Within r2SCAN+rVV10, a surface O atom (bonded to 3 Al, and to Si of the adsorbate; 0.1 Å above the adsorbate-free surface's top heavy atom) beside the adsorbed product of the step SiMe3Cl → SiMe3* + Cl* on bare (0001) surface of α-Al2O3 (at a coverage of 0.73/nm²) (remark: the product may have lower forms) is found to have a d_min(O–Al) of 1.84 Å, a longest O–Al bond of 2.25 Å and an O–Si bond length to the adsorbate of 1.72 Å.